DFT results

## CuHfF2 (P2)
r²SCAN results
formation energy: -2.5 eV per atom

## NiBBi (P-1)
r²SCAN+rVV10 results
formation energy: -0.1 eV per atom